Calculated properties

α-Si$_3$N$_4$, +4.5% biaxial strain in the (11-20) plane
functional: PBEsol
strain energy per atom: 58.06 meV/atom
average in-plane stress (σ$_{xx}$ + σ$_{yy}$)/2 (tensile > 0): 18.81 GPa

Mg2 S1 Se1 [R$\bar{3}$m], -1% biaxial strain in the (0001) plane
functional: LDA
strain energy per atom: 1.792 meV/atom
average in-plane stress (σ$_{xx}$ + σ$_{yy}$)/2 (tensile > 0): -1.574 GPa

Mg4 O5 Zn1 [Immm], -3% biaxial strain in the (010) plane
functional: PET-OMat-S (machine-learned potential)
strain energy per atom: 17.48 meV/atom
average in-plane stress (σ$_{xx}$ + σ$_{yy}$)/2 (tensile > 0): -10.35 GPa

Al2 Ga3 P3 Sb2 [Imm2], -1% biaxial strain in the (001) plane
functional: r2SCAN+D3(BJ)
strain energy per atom: 1.786 meV/atom
average in-plane stress (σ$_{xx}$ + σ$_{yy}$)/2 (tensile > 0): -1.256 GPa

rock-salt CaO [Fm-3m], +1.5% uniaxial strain along [110]
functional: PET-OMat-S+D3(BJ) (machine-learned potential)
strain energy per atom: 1.696 meV/atom
uniaxial stress (tension positive): 2.654 GPa

Hf1 Pt1 Si1 [F$\bar{4}$3m], +2% uniaxial strain along [001], other dimensions held
functional: SCAN
strain energy per atom: 5.918 meV/atom
uniaxial stress (tension positive): 5.186 GPa

GeSi9C2 [Pmm2], +2.4% uniaxial strain along [100], other dimensions held
functional: HSEsol
strain energy per atom: 6.763 meV/atom
uniaxial stress (tension positive): 5.425 GPa

α-SnS [Pnma], -1.2% biaxial strain in the (010) plane
functional: MACE-MPA-0 (machine-learned potential)
strain energy per atom: 0.718 meV/atom
average in-plane stress (σ$_{xx}$ + σ$_{yy}$)/2 (tensile > 0): -0.387 GPa

MgZnHfTiN4 [P2/m], +1.2% biaxial strain in the (001) plane
functional: PBEsol
strain energy per atom: 4.165 meV/atom
average in-plane stress (σ$_{xx}$ + σ$_{yy}$)/2 (tensile > 0): 5.253 GPa

O1 Zn1 [P6$_3$mc], +1% biaxial strain in the (11-20) plane, other dimensions held
functional: r2SCAN+D4
strain energy per atom: 2.418 meV/atom
average in-plane stress (σ$_{xx}$ + σ$_{yy}$)/2 (tensile > 0): 3.241 GPa

NiAs-type MgSe [P6$_3$/mmc], +0.75% biaxial strain in the (0001) plane
functional: PET-OMAD-S+D3(BJ) (machine-learned potential)
strain energy per atom: 0.986 meV/atom
average in-plane stress (σ$_{xx}$ + σ$_{yy}$)/2 (tensile > 0): 1.069 GPa

CdAlAsSe [R3m], -3% biaxial strain in the (0001) plane, other dimensions held
functional: SCAN
strain energy per atom: 21.51 meV/atom
average in-plane stress (σ$_{xx}$ + σ$_{yy}$)/2 (tensile > 0): -4.728 GPa

Ga3AlN4 [I-42m], -4.5% uniaxial strain along [001], other dimensions held
functional: r2SCAN
strain energy per atom: 21.46 meV/atom
uniaxial stress (tension positive): -13.50 GPa

zhangpeishanite (BaFCl), +3.6% shear strain between [001] and [110]
functional: r2SCAN
strain energy per atom: 2.007 meV/atom
shear stress component: 0.765 GPa

BaWF6 [Fm-3m], +1% uniaxial strain along [001]
functional: vdW-DF3-opt1
strain energy per atom: 0.805 meV/atom
uniaxial stress (tension positive): 1.085 GPa

Ba2 La4 O7 S1 [R3m], +1.5% biaxial strain in the (0001) plane
functional: PET-OMAD-S+D3(BJ) (machine-learned potential)
strain energy per atom: 2.238 meV/atom
average in-plane stress (σ$_{xx}$ + σ$_{yy}$)/2 (tensile > 0): 1.135 GPa

Al1 N1 [Fm$\bar{3}$m], -3% biaxial strain in the (110) plane
functional: MEAM (force field)
strain energy per atom: 36.38 meV/atom
average in-plane stress (σ$_{xx}$ + σ$_{yy}$)/2 (tensile > 0): -24.58 GPa

Mo1 O6 Ra2 Y1 [Fm$\bar{3}$m], -1.5% biaxial strain in the (001) plane
functional: PET-MAD-S 1.6 (machine-learned potential)
strain energy per atom: 5.935 meV/atom
average in-plane stress (σ$_{xx}$ + σ$_{yy}$)/2 (tensile > 0): -4.155 GPa

Al2 As1 In2 P3 [P$\bar{4}$m2], +1.5% uniaxial strain along [110]
functional: mBEEF
strain energy per atom: 1.242 meV/atom
uniaxial stress (tension positive): 1.208 GPa

Pb1 Se2 [I4/mcm], +0.75% biaxial strain in the (001) plane
functional: LDA
strain energy per atom: 0.867 meV/atom
average in-plane stress (σ$_{xx}$ + σ$_{yy}$)/2 (tensile > 0): 0.726 GPa

Ge7 Si3 [R3m], +2.4% biaxial strain in the (11-20) plane, other dimensions held
functional: MACE-MPA-0 (machine-learned potential)
strain energy per atom: 13.74 meV/atom
average in-plane stress (σ$_{xx}$ + σ$_{yy}$)/2 (tensile > 0): 3.847 GPa

Co2 Hf1 Si2 [I4/mmm], +1.2% shear strain between [100] and [001]
functional: MACE-MPA-0 (machine-learned potential)
strain energy per atom: 0.635 meV/atom
shear stress component: 1.258 GPa

Ba1 C1 F1 [C2/m], +2.4% biaxial strain in the (001) plane, other dimensions held
functional: r2SCAN
strain energy per atom: 8.162 meV/atom
average in-plane stress (σ$_{xx}$ + σ$_{yy}$)/2 (tensile > 0): 2.389 GPa

O3 Sn1 Sr1 [Imma], +1.5% shear strain between [010] and [100]
functional: rigid-ion Morse (force field)
strain energy per atom: 0.781 meV/atom
shear stress component: 1.270 GPa

In2O3 [Pbcn], -3% biaxial strain in the (010) plane
functional: PET-OMat-S (machine-learned potential)
strain energy per atom: 20.33 meV/atom
average in-plane stress (σ$_{xx}$ + σ$_{yy}$)/2 (tensile > 0): -8.747 GPa

Cu1 O3 Si1 [Pmma], -1% biaxial strain in the (001) plane
functional: SevenNet-0+D3(BJ) (machine-learned potential)
remark: not the ground state
strain energy per atom: 1.027 meV/atom
average in-plane stress (σ$_{xx}$ + σ$_{yy}$)/2 (tensile > 0): -1.454 GPa

Ba3Au2Zn2As4 [P-3m1], +1.5% uniaxial strain along [1-100]
functional: BEEF-vdW
strain energy per atom: 1.195 meV/atom
uniaxial stress (tension positive): 1.021 GPa

Cd1 Hg3 Te4 [I$\bar{4}$2m], +2.25% shear strain between [001] and [110]
functional: PBEsol+D3(BJ)
strain energy per atom: 0.967 meV/atom
shear stress component: 0.434 GPa

Co2 Nb1 Si2 Ta1 [P$\bar{4}$m2], +1.5% biaxial strain in the (001) plane, other dimensions held
functional: MACE-MPA-0 (machine-learned potential)
strain energy per atom: 9.321 meV/atom
average in-plane stress (σ$_{xx}$ + σ$_{yy}$)/2 (tensile > 0): 6.386 GPa

Rb2BiSbO4 [C2], +1.5% uniaxial strain along [100]
functional: PBEsol
strain energy per atom: 0.485 meV/atom
uniaxial stress (tension positive): 0.500 GPa

Si [Ia$\bar{3}$], +1.2% uniaxial strain along [111]
functional: PBEsol
strain energy per atom: 1.261 meV/atom
uniaxial stress (tension positive): 1.891 GPa

zinc blende SnGe, -2.25% biaxial strain in the (110) plane
functional: PET-MAD-S 1.6 (machine-learned potential)
strain energy per atom: 8.463 meV/atom
average in-plane stress (σ$_{xx}$ + σ$_{yy}$)/2 (tensile > 0): -2.172 GPa